Computed values

SrFeCr2O8 (P-3, #147) | PBEsol+DMFT | maximum long-time d-shell magnetic moment in the paramagnetic phase 4.572 μ_B | max. d-shell μ_inst 4.622 μ_B
Hf5Mn4Ga (P4/mmm), (110) surface, 4.5 Å film | PBEsol+DMFT | maximum long-time d-shell magnetic moment in the paramagnetic phase 2.438 μ_B | max. d-shell μ_inst 2.949 μ_B
Y3RhGa3Si2 (P-62m), (10-10) surface, 5.9 Å film | PBEsol+DMFT | maximum long-time d-shell magnetic moment in the paramagnetic phase 0.048 μ_B | max. d-shell μ_inst 1.196 μ_B | quasiparticle mass renormalisation 1.012
Sc3Co8Sn (P3m1), Zn substituting for Co (site 1 of 4), 1 in 24 | PBEsol+DMFT | maximum long-time d-shell magnetic moment in the paramagnetic phase 0.512 μ_B | max. d-shell μ_inst 1.521 μ_B